Simulation summary

Task: estimate the r2SCAN result for CaCu<sub>2</sub>Ge<sub>2</sub>Mg in P-3m1.
Answer: bulk modulus B<sub>0</sub> 75 GPa

Q: What does r2SCAN give for Ag<sub>2</sub>Au<sub>2</sub>Ba in I4/mmm?
A: The number of 5p electrons per barium atom in filled states is 6.0, the E<sub>F</sub>-referenced center of mass of the occupied Ba 5p partial DOS is -13.89 eV, the number of 4d electrons per silver atom in filled states is 9.9, the E<sub>F</sub>-referenced center of mass of the occupied Ag 4d partial DOS is -4.59 eV, the number of 5d electrons per gold atom in filled states is 9.8 and the E<sub>F</sub>-referenced center of mass of the occupied Au 5d partial DOS is -4.51 eV.

Task: estimate the r2SCAN+rVV10 result for TeSe3O in P1.
Answer: average Bader volume per Te atom 22.8 Å3, average Bader volume per Se atom 29.6 Å3 and average Bader volume per O atom 14.6 Å3

Task: estimate the r2SCAN result for CsK<sub>3</sub>Sn<sub>2</sub>Zn<sub>2</sub> in Pm.
Answer: mean atomic volume 37.7 Å3/atom

Task: estimate the r2SCAN result for TbNiBC in P4/nmm.
Answer: nearest-neighbour B–C distance 1.49 Å, nearest-neighbour Ni–B distance 2.09 Å and nearest-neighbour Tb–C distance 2.45 Å

Task: estimate the HSE06 result for ClEr<sub>2</sub>H<sub>2</sub>I<sub>3</sub> in P3m1 (remark: 4f levels left out).
Answer: calculated E<sub>g</sub>^dir 4.19 eV, bandgap calculated with spin–orbit coupling (SOC) 3.72 eV and calculated E<sub>g</sub>^dir (with SOC) 3.86 eV

Q: What does r2SCAN give for Ba(OH)2 in P21/c?
A: The hole effective mass at 6 degrees from the crystallographic c direction is 3.2 m₀, the effective mass of holes in the b direction is 6.8 m₀ and the hole effective mass at 6 degrees from the direction perpendicular to the bc plane is 21 m₀.

Q: What does r2SCAN give for Ga<sub>4</sub>LaPt<sub>6</sub> in P-6m2?
A: The La 5d projected DOS at the Fermi level (states/eV per La atom) is 0.63, the La 4f projected DOS at the Fermi level (states/eV per La atom) is 0.075, the Pt 5d projected DOS at the Fermi level (states/eV per Pt atom) is 0.37, the Ga 4s projected DOS at the Fermi level (states/eV per Ga atom) is 0.067 and the Ga 4p projected DOS at the Fermi level (states/eV per Ga atom) is 0.33.